Calculated properties

formula & symmetry & system & method & remark & result \\
\hline
amorphous In-Ga-O with In:Ga = 2:1 & - & O atom (bonded to 2 In and 1 Ga; 3.16 Å from the defect) at an O vacancy (charge 0; the missing O was bonded to 1 In and 2 Ga; nearest metals Ga at 1.7 Å, Ga at 2.0 Å, In at 2.4 Å, In at 2.9 Å and Ga at 3.7 Å) & HSE06 on r2SCAN geometries & such values missed their lab check; a learned potential made the glass; it may ionize in a larger cell & ¹⁷O quadrupolar coupling constant C_Q 4.13 MHz \\
AlTi$_2$N & P6$_3$/mmc & vacancy-mediated iron diffusion, on the Al sublattice, in a pair with one Al vacancy & RPBE on r2SCAN geometries & not checked against measurements & vacancy–solute binding energy, positive for attraction -0.04 eV \\
amorphous In-Ga-Zn oxide (In:Ga:Zn = 1:3:6) & - & O atom (of a hydroxyl; neighbours Zn at 1.98 Å (which has 4 O), Zn at 2.05 Å (4 O), Zn at 2.08 Å (4 O); H at 0.997 Å; 1.0 Å from the defect) at interstitial H (charge +1; as a hydroxyl; nearest metals Zn at 2.4 Å, Zn at 2.4 Å, Zn at 2.5 Å, Ga at 2.6 Å and Zn at 2.6 Å), 1 eV broadening, energy scale calibrated to ZnO's measured peak & r2SCAN with a full core hole & not checked against measurements; a learned potential made the glass & O K-edge absorption cross section at the 1st of 3 peaks 1.02 Mb; X-ray absorption cross-section σ at the 2nd of 3 O K-edge peaks 1.47 Mb; σ$_{peak}$ (O K-edge XAS, peak 3 of 3) 0.46 Mb \\
amorphous oxide with a metal composition of In:Ga:Zn = 1:2:1 & - & O atom (bonded to 1 In and 2 Ga; to 1 In, 2 Ga and 1 Zn without the defect; 2.56 Å from the defect) at an O vacancy holding one H (charge -1; as H on metal; the missing O was bonded to 2 In, 1 Ga and 1 Zn; nearest metals Zn at 1.9 Å, In at 2.3 Å, In at 2.3 Å, Ga at 2.5 Å and In at 3.4 Å) & r2SCAN & such values missed their lab check; a learned potential made the glass; it may ionize in a larger cell; metals trap two of the electrons, and in HSE06 such forms are almost never as stable as charge +1 & ¹⁷O quadrupolar coupling constant C_Q 4.97 MHz; η$_Q$ 0.52 \\
monoclinic gallium oxide & - & V$_{\mathrm{O}}$–Ti$_{\mathrm{Ga}}$, Ga site: 6-fold O coordination, mean distance 2.00 Å, O site: 4-fold Ga coordination, mean distance 2.01 Å, net moment 1 μB (q = +2) and 0 μB (q = +1), metastable geometry for q = +1 & DD-r2SCAN & one charge is never the lowest (negative U); it has rearranged away from the named sites; the pair isn't bound at some charges; the host also self-traps holes; such values missed their lab check & classical (Franck-Condon) emission energy for radiative hole capture at charge +1 1.99 eV \\
Cu (copper) & Fm-3m & chlorine atoms randomly occupying copper lattice sites, N$_{defects}$/N$_{sites}$ = 5.8/100, static ions, directional average & LDA + Kubo-Greenwood on PBEsol geometries & - & electrical resistivity in the T → 0 limit 50.7 uOhm cm; residual resistivity per unit defect concentration 8.8 μΩ cm per % of sites \\
β-Si3N4(0001) with 6.0 NH2 and 6.0 NH per nm² & - & etch step (*N)2Si(OH)2 + HF(g) → (*N)SiF(OH)2 + *NH (HF breaking the Si-N back bond; once the site has reacted with 1 H2O; the site also has a dative bond to *NH2), 1.50 nm² cell & RPBE//r2SCAN+rVV10 & r2SCAN+rVV10 missed its lab check on barriers; a higher saddle may lie on the way; a lower path may exist; includes the relief of any strain from the step before & activation barrier relative to the adsorbed reactants 1.59 eV; TS energy relative to isolated reactants 1.05 eV \\
antipolar Pbca Hf$_{0.5}$Zr$_{0.5}$O$_2$ (100) slab in vacuum (6 cation layers) & - & indices based on a 10.0 × 5.2 × 5.1 Å unit cell, alternating Hf/Zr layers, 1 extra O (peroxo) per 27 Å² on each side & HSE06 on r2SCAN+rVV10 geometries & not checked against measurements & surface formation energy (mean of both faces, relative to the crystal and free O2 at 0 K) 2.00 J/m2; ΔE vs. bulk m-phase (P21/c) and free O$_2$ at 0 K 607.2 meV per cation; polymorph energy of the bulk from which the slab was cut, measured from the monoclinic (P21/c) bulk 55.4 meV per cation; size of the vacuum-level shift from one face to the other 0.00 eV \\
adlayer of atomic Cl on Al/Cu-terminated η2-CuAl(001) (axes b < c < a) & - & 1.23 nm² surface supercell & r2SCAN+rVV10//rev-vdW-DF2 & not checked against measurements; the surface itself rearranges; may be far too high, as forms that rebuild the surface were set aside & average formation energy per adsorbate at a coverage of 10.6 nm⁻², relative to gas-phase Cl$_2$ -2.23 eV \\
O(ads) on Rh(111) predosed with F to 11.9 atoms per nm² & - & 1.01 nm² surface supercell & rev-vdW-DF2 & this method missed its lab check on clean surfaces & E$_f$ (vs. H$_2$O(g), H$_2$(g)) 1.11 eV; E$_{ads}$ − E$_{ads}$(clean surface), positive if weaker 0.89 eV \\
monoclinic zirconia & P2$_1$/c & Y$_{\mathrm{Zr}}$–C$_{\mathrm{O}}$, charge +3, on the O site with 3 Zr at 2.05 to 2.16 Å, atom: O with 1 C at 1.30 Å, 2 Zr at 2.27 to 2.57 Å and 1 Y at 2.29 Å, 1.3 Å from the defect & r2SCAN & - & ground-state q$_{Bader}$(O) -1.32 e; Bader charge difference Δq of O (defective minus pristine crystal) -0.02 e \\
α-cristobalite SiO2(101) with 4.9 single silanols per nm² & - & reaction O-Al(OiPr)2* + H2O → O-Al(OH)(OiPr)* + iPrOH (co-reactant's ligand exchange; following O-H* + Al(OiPr)3 → O-Al(OiPr)2* + iPrOH; the grafted Al is bonded to one O and one OH of the surface), 1.63 nm² cell & transition-state theory on HSE06-D3(BJ)//r2SCAN+rVV10 & r2SCAN+rVV10 missed its lab check on barriers; the products lie above the transition state & decadic logarithm of the unimolecular rate constant (s⁻¹) for reaction of the adsorbed complex at 100 °C 9.7; decadic logarithm of the unimolecular rate constant (s⁻¹) for reaction of the adsorbed complex at 200 °C 10.3; decadic logarithm of the unimolecular rate constant (s⁻¹) for reaction of the adsorbed complex at 300 °C 10.7; decadic logarithm of the unimolecular rate constant (s⁻¹) for reaction of the adsorbed complex at 400 °C 11.0 \\
rutile SnO$_2$, clean (110) surface & - & ordered monolayer of the sulfonic acid C8H18O3S (R-SO3H → RSO3* + H*, R = octyl, H* on a surface anion), grafting density 3.11 molecules/nm², 2 per simulation cell & r2SCAN+rVV10 on rev-vdW-DF2 geometries & not checked against measurements; sensitive to the slab's thickness & monolayer formation energy per molecule from the uncoated substrate and the vapor (negative values favorable) -3.56 eV \\
vapor-phase ligand metathesis of Nb(CH$_3$)$_3$Cl$_2$ with Zn(C$_2$H$_5$)$_2$ giving Nb(C$_2$H$_5$)(CH$_3$)$_2$Cl$_2$ and Zn(C$_2$H$_5$)(CH$_3$) & - & - & transition-state theory with Eckart tunneling on r2SCAN-D4//ωB97X-D3(BJ) & not checked against measurements; a lower saddle may exist & log₁₀ of the rate coefficient in cm³ molecule⁻¹ s⁻¹ at 100 °C in the high-pressure limit -20.3; log₁₀ of the rate coefficient in cm³ molecule⁻¹ s⁻¹ at 200 °C in the high-pressure limit -19.5; log₁₀ of the rate coefficient in cm³ molecule⁻¹ s⁻¹ at 300 °C in the high-pressure limit -18.9; log₁₀ of the rate coefficient in cm³ molecule⁻¹ s⁻¹ at 400 °C in the high-pressure limit -18.5 \\
a single Pd adatom at a B step (with a triangular microfacet) of Hf(0001) & - & - & PBEsol & - & E(step foot) − E(terrace) -0.348 eV \\
pristine C54 TiSi$_2$(001) & - & In atom (bonded to Si of the surface) of reacted InCl3 (split into In (on Si) and 3 × Cl (on Ti)), θ = 0.64 nm⁻² & PBEsol ΔSCF on r2SCAN+rVV10 geometries & its lab check passed, but had no case like this; the thin slab distorts; the surface is metastable, as it has a lower form; its calibration, in a metal, may not carry over; other products may be lower & E$_B$(In 3d5/2) (E$_F$ = 0, calibrated to one experimental line) 444.53 eV \\
gas-phase conversion of SiH$_2$I$_2$ to SiH$_2$BrI via protonolysis by HBr with release of HI & - & - & ωB97M-V//ωB97X-D3(BJ) & - & Eckart tunneling correction factor for the highest transition state at 100 °C 1.1; Eckart tunneling correction factor for the highest transition state at 200 °C 1; Eckart tunneling correction factor for the highest transition state at 300 °C 1; Eckart tunneling correction factor for the highest transition state at 400 °C 1 \\
gas-phase conversion of Hf(CH$_3$O)$_4$ to Hf(CH$_3$O)$_3$Br via protonolysis by HBr with release of CH$_3$OH & - & - & PW6B95-D3(BJ) on a saddle from the learned potential OrbMol-v2 & not checked against measurements; DFT didn't confirm this saddle & singlet TS electronic energy with respect to the isolated reactants -25.5 kJ mol⁻¹ \\
hafnon (hafnium silicate) & - & V$_{\mathrm{O}}$–F$_{\mathrm{O}}$, charge 0, spin 1/2, about Cs symmetry, nucleus: O with 1 Si at 1.63 Å and 2 Hf at 2.12 to 2.25 Å, 3.03 Å from the atom with the most spin, mean of 2 alike & r2SCAN on HSE06 geometries & this charge is never the stable one & Voronoi spin population of the atom 0.054 electrons \\
Ta diffusion along the coincidence interface of Mo(001) with TiN(001) & - & lattices matched 8:9 by surface cells, in-plane rotation 45°, TiN lattice strained to fit by -0.7% and -0.7% & r2SCAN & this method missed its lab check; an idealized interface; may depend on the cell's width & activation energy in the easiest direction minus the bulk value -1.73 eV; Q$_{gb}$,min − Q$_{bulk}$ + E$_{seg}$ -2.08 eV \\
gaseous Mo(NtBu)F2 & - & name: (tert-butylimido)difluoromolybdenum & binary-encounter-Bethe (BEB) theory on G0W0 levels//ωB97X-D3(BJ) & not checked against measurements & total electron-impact ionization cross section at 70 eV 20.2 Å²; total electron-impact ionization cross section at 100 eV 20.2 Å²; total electron-impact ionization cross section at 200 eV 16.7 Å²; total electron-impact ionization cross section at 500 eV 10.2 Å²; total electron-impact ionization cross section at 1000 eV 6.25 Å² \\
ZrO$_2$:Ga (6.25 cat%) in the monoclinic P21/c phase with compensating V_O on 1.56% of sites & - & polar-phase (001) in-plane lattice, ε$_∥$ = 0%, this phase in its lowest-energy epitaxial orientation, single quasirandom Zr$_{30}$Ga$_2$O$_{63}$ supercell & HSE06 on r2SCAN+rVV10 geometries & not checked against measurements & total energy relative to the ferroelectric orthorhombic (Pca2_1) film -44.1 meV per formula unit \\
amorphous In-Zn oxide (In:Zn = 1:2) & - & O atom (bonded to 1 In and 3 Zn; to 1 In and 4 Zn without the defect; 3.58 Å from the defect) at an O vacancy (charge +2; the missing O was bonded to 4 Zn; nearest metals Zn at 2.0 Å, Zn at 2.4 Å, Zn at 2.8 Å, Zn at 2.8 Å and Zn at 3.1 Å) & r2SCAN & not checked against measurements; a learned potential made the glass; includes a lasting rearrangement of the glass; without the cell's charged background, about 0.2 eV higher per unit of positive charge; with the core hole its sign may differ & initial-state chemical shift of the O 1s binding energy from its mean in the defect-free film -0.17 eV; O 1s binding energy shift without final-state effects, relative to the same atom in the absence of the defect -0.30 eV \\
the third intermediate in the aqueous cleavage of the Si-O bond of Si(NH2)3-OSiH3 (a cluster model of silicon oxynitride) by HF2⁻ with NH4⁺ & - & 3 further explicit waters, etchant at 1 mol/L, its parts already together, associative path; at this point: adduct & ωB97M-V/SMD//B3LYP-D4 & - & Wiberg bond index (WBI) for the Si-O bond to the departing group 0.56; intrinsic atomic orbital partial charge on the central silicon atom 1.79 e; IAO atomic charge on the departing O atom -1.04 e; Wiberg index of the Si–F bond just formed 0.47 \\
gaseous SiF2(OH) & - & name: difluoro(hydroxo)silicon & binary-encounter-Bethe (BEB) theory on G0W0 levels//ωB97X-D3(BJ) & not checked against measurements & energy of the electron-impact ionisation cross-section maximum 100 eV \\
unsupported (001) nanosheet comprising 6 cationic layers of m-ZrO$_2$ (P21/c) & - & Mg-doped on Zr sites in a 2×1 cell, 1 Mg and 1 O vacancy per 54 Å² cell, bare, dopants in the outermost cation layer & r2SCAN+rVV10 & not checked against measurements & effective coordination number averaged over Mg sites 3.8; mean distance from Mg to its bonded neighbours 1.970 Å; avg. Mg partial charge (Bader) 1.67 e; min. V_O–Mg spacing 2.38 Å; average bond vector change in regions remote from the dopants 0.02 Å \\
wurtzite BeO with Zn on 25% of the cation sites & - & stress-free, one quasi-random Be36Zn12O48 cell & r2SCAN & not checked against measurements & ε$_{11}$^S (static, ⊥ c) 7.82; ε$_{zz}$ (static, z ∥ c) at constant strain 8.71; electronic dielectric constant in the basal plane 3.23; high-frequency dielectric constant parallel to the c axis 3.30 \\
NbB$_2$ (niobium diboride) & P6/mmm & one H atom captured by the B monovacancy, nearest neighbors of H: 1 B & PBEsol on rescaled r2SCAN geometries & not checked against measurements; the real crystal is probably full of vacancies, unlike this ideal one & binding energy of interstitial hydrogen to the vacancy excluding ZPE (positive for attraction) 1.53 eV; E$_b$(H–vacancy) for interstitial H (positive = bound, incl. r²SCAN ZPE) 1.55 eV \\
wurtzite gallium nitride & P6$_3$mc & Li$_{\mathrm{Ga}}$–Fe$_{\mathrm{Ga}}$, charge +1, spin 3, about Cs symmetry, nucleus: Ga with 4 N at 1.93 to 1.95 Å, 5.57 Å from the atom with the most spin, mean of 2 alike & r2SCAN on HSE06 geometries & may be spin-contaminated; the isotropic part lacks core polarization; in a test radical the isotropic part was over 25% off the all-electron value & Fermi contact term for ⁶⁹Ga -17.6 MHz; ⁶⁹Ga anisotropic hyperfine parameter b (A∥ = a + 2b) 0.37 MHz \\
TiN(100) (clean surface) & - & F atom (bonded to Ta, and to Ti of the surface; one of 4 alike) of intact adsorbed TaF5, θ = 0.86 nm⁻² & r2SCAN ΔSCF on r2SCAN+rVV10 geometries & its lab check passed, but had no case like this & E$_B$(F 1s) (E$_F$ = 0, calibrated to one experimental line) 685.91 eV \\
transition state of the gas-phase protolysis Ni(CH2CHCH2)Cp + CH3CH(CH3)OH → Ni(CH3CH(CH3)O)Cp + CH3CHCH2 & - & on the singlet potential energy surface & ωB97X-D3(BJ) & spin-contaminated & breaking Ni–C bond length 2.06 Å; Mayer bond order (MBO) of the Ni–C bond being broken 0.96; breaking H–O bond length 1.25 Å; Mayer bond order (MBO) of the H–O bond being broken 0.38; r(Ni–O) for the bond being formed 1.90 Å; Mayer bond order of the forming Ni-O bond 0.58 \\
amorphous In-Ga oxide (In:Ga = 1:5) & - & Ga atom (neighbours O at 1.86, 1.90, 1.91 and 1.97 Å; nearest metal Ga at 2.79 Å; 1.82 Å from the defect) at an O vacancy with one H 3.0 Å away (charge 0; as H on metal; the missing O was bonded to 3 Ga; the metals nearest to the vacant site are Ga at 1.6 Å, Ga at 1.8 Å, Ga at 2.2 Å, Ga at 3.5 Å and Ga at 3.5 Å) & LAK on r2SCAN geometries & not checked against measurements; a learned potential made the glass; the isotropic part lacks core polarization; this form is never the stable one in HSE06 & isotropic component of the ⁶⁹Ga hyperfine coupling tensor 357 MHz; smallest-magnitude principal value of the ⁶⁹Ga hyperfine tensor 331 MHz; ⁶⁹Ga hyperfine principal value (intermediate in magnitude) 334 MHz; largest-magnitude ⁶⁹Ga A-tensor principal component 405 MHz \\